DFT results

PBEsol gives cubic Pt1 Se2 in Fd-3m, No. 227 (remark: without LO-TO splitting) a maximum zone-center phonon frequency (no LO-TO splitting) of 225 cm^-1.

PET-OMAD-S (machine-learned potential) gives trigonal Ba1 Li2 Mg1 O8 V2 in P-3, No. 147 a cell volume per atom of 12.0 Å3/atom.

rev-vdW-DF2 predicts that Mg5PdZn in P4/mmm has a density of states N(E) averaged over approximately E_F ± 0.2 eV of 0.364 states/eV per atom.

mBEEF gives TaMo4CN4 in P3m1 (remark: doubtful: it includes the strain energy of another functional's geometry) a formation energy of -0.43 eV/atom.